Computed values

Within r²SCAN, Gd11Al20SbO48 (space group F222) (remark: the magnetic order is undecided) is found to have a total magnetic moment per atom of 0.1 μ_B/atom.
Within band alignment (HSE06, as a correction to r²SCAN+rVV10), the (110) facet of CaO9Sr2Ti3 (space group P4/mmm) (remark: about 1.5 eV more on a face of like energy; the crystal distorts in a learned potential) is found to have a HSE06 conduction band offset relative to GaAs for the most stable surface of 0.03 eV.
Within r²SCAN, the (10-12) facet of Al2NbTi3 (space group P-3m1) is found to have a surface energy per unit area of 2.1 J m-2.
Within r²SCANh, Ag8As7GaSe16 (space group P-1) is found to have a cell volume per atom of 23 Å³ per atom.
Within r²SCAN, CsDyTe3Zn (space group Cmcm) (remark: 4f levels left out) is found to have a theoretical energy band gap of 1.8 eV. Experimentally, it has a band gap of 2.12 eV (approximate value).
ordered Ga0.75Al0.25Sb (space group P-43m) was studied in HSE, where its theoretical min. direct gap equals 1.09 eV.
Within r²SCAN, Ca3HgN (space group Pm-3m) is found to have a shear modulus G of 44 GPa and a Young modulus of 103 GPa.
The (100) facet of inverse perovskite Ca3OPb was studied in r²SCAN, where its surface energy per unit area equals 1.1 J m-2.